compound	space group	case	theory	remark	substitution energy [eV]
InTe	C2/m	Sn substituting for In (site 2 of 3), 1 in 18	r2SCAN+D3(BJ)	doubtful	1.1